Simulation summary

Calculations on the point defect N_O (1-fold site) in tetragonal BaH₅O₃Br (P4/nmm) (1 in 12) with SevenNet-l3i5+D3(BJ) (machine-learned potential) (remark: doubtful) yield an energy of substitution of 4.49 eV.